Simulation summary

compound & space group & functional & result \\
\hline
Mg2 Pt2 Rh1 Y3 Zn1 & Amm2, no. 38 & r2SCAN & Rh–Zn nearest-neighbor distance 2.59 Å; Mg–Rh nearest-neighbor distance 2.69 Å; Mg–Pt nearest-neighbor distance 2.81 Å; Y–Rh nearest-neighbor distance 2.86 Å; Y–Pt nearest-neighbor distance 2.96 Å \\
Co1 Ga3 Rh2 & P4/mmm, no. 123 & r2SCAN & avg. Bader charge (Co) -0.26 e; avg. Bader charge (Rh) -0.69 e; avg. Bader charge (Ga) 0.55 e \\
Au7 Rh1 & Fm-3m, no. 225 & r2SCAN & bare plasma frequency ωpl 4.87 eV; square root of the mean-square Fermi velocity 4.93 ×10⁵ m/s; interconnect figure of merit ρλ 11.8 ×10⁻¹⁶ Ω m² \\
Zn14GaAl & P4/mmm & r2SCAN & number of 3p electrons per aluminum atom in filled states 3.4; Al 3p-band center vs. EF (occupied states) -4.18 eV \\
Co3 Sc1 Zn9 & C2/m, no. 12 & r2SCAN & B0 112 GPa \\
C20H14F2 & P21/c, no. 14 & r2SCAN+rVV10 & me* 3.90 m_0 \\
LaPd4In3 & R-3m & r2SCAN & resistivity–mean free path product along the worst axis 24.0 ×10⁻¹⁶ Ω m² \\
As4 Ni3 Pd1 Ti1 Zr2 & Pm, no. 6 & r2SCAN & number of 4d electrons per zirconium atom in filled states 3.2; Zr 4d-band center vs. EF (occupied states) -3.09 eV; number of 3d electrons per titanium atom in filled states 2.9; Ti 3d-band center vs. EF (occupied states) -2.23 eV; number of 3d electrons per nickel atom in filled states 8.9; Ni 3d-band center vs. EF (occupied states) -2.27 eV \\
Ca4 Co1 Ni3 O24 Si8 & P2, no. 3 & r2SCAN+U & band gap pressure coefficient -5.4 meV/GPa; calculated volumetric deformation potential of the energy gap 0.65 eV; d ln μ/d ln V of the magnetic moment μ 0.01; B 120 GPa \\
Br2 Eu1 H2 O2 Pb1 & Cm, no. 8 & r2SCAN+U & average spin moment per Eu atom including induced moments 6.99 μ_B \\
Ag2 Cs1 K3 Sb2 & Pm, no. 6 & HSE06 & calculated E_gap 1.6 eV \\
Ga8 Pt3 Sr3 & C2/m, no. 12 & r2SCAN & resistivity–mean free path product along the worst axis 51.0 ×10⁻¹⁶ Ω m² \\
Ga2 Si2 Sr3 & Immm, no. 71 & r2SCAN & Sr-4d N(EF) per eV per Sr atom 0.35; Ga-4s N(EF) per eV per Ga atom 0.038; Ga-4p N(EF) per eV per Ga atom 0.20; Si-3p N(EF) per eV per Si atom 0.14 \\
F5 La1 Ni1 & C2/c, no. 15 & r2SCAN+U & density-of-states mass of conduction electrons 22 m_0; effective density of states at the conduction band edge at 300 K 2.6e+21 cm⁻³; energy offset of the next same-spin conduction band 0.18 eV; valence-band hole effective mass 39 m_0; hole density-of-states effective mass 23 m_0; effective valence band density of states (300 K) 2.8e+21 cm⁻³ \\
CsTlZnBr4 & P21/m & r2SCAN+rVV10 & E above hull 0.0 meV/atom; atomisation energy per atom 2.88 eV atom⁻¹; crystal density 5.07 g/cm^3; SOC-corrected formation energy -1.319 eV atom⁻¹ \\
La1 Mn3 O12 Ti4 & Im-3, no. 204 & r2SCAN+U & number of 5d electrons per lanthanum atom in filled states 1.1; La 5d-band center vs. EF (occupied states) -5.97 eV; number of 4f electrons per lanthanum atom in filled states 0.2; La 4f-band center vs. EF (occupied states) -4.71 eV; number of 3d electrons per manganese atom in filled states 5.1; Mn 3d-band center vs. EF (occupied states) -4.90 eV \\